Calculated properties

With DD-PBE0 on HSE06 geometries, we obtain for N on O's site next to interstitial Cu in α-Al2O3 (R-3c) (charge -1, spin 1/2, about C1 symmetry, nucleus: Al with 5 O at 1.79 to 2.08 Å and 1 Cu at 2.12 Å, with the most spin) (remark: this charge is never the stable one) a ²⁷Al quadrupolar coupling constant of -20.5 MHz and a local spin population from Voronoi analysis of 0.271 electrons. With r2SCAN on HSE06 geometries, we obtain for a Sc–H defect pair (Sc_Al–H_i) in AlN (charge 0, spin 1/2, about Cs symmetry, nucleus: Al with 4 N at 1.88 to 1.90 Å, 3.95 Å from the atom with the most spin, mean of 2 alike) (remark: this charge is never the stable one) a ²⁷Al quadrupolar coupling constant of 1.64 MHz and a local spin population from Voronoi analysis of 0.012 electrons.